Computed values

Sc2SeTe2 (R-3m) was studied in PBE+D2 (remark: doubtful: it includes the strain energy of another functional's geometry), where its ΔE_f equals -1.30 eV per atom.
Within MACE-MPA-0 (machine-learned potential), Hf2Zr3CN4 (R-3m) is found to have a ΔE_f of -1.63 eV per atom.
MgZnF4 (P-421m) was studied in PBEsol+D3(BJ) (remark: doubtful: it includes the strain energy of another functional's geometry), where its ΔE_f equals -2.89 eV per atom.
Within SevenNet-0 (machine-learned potential), FeCoPtNi (Pmmm) is found to have a ΔE_f of -0.06 eV per atom.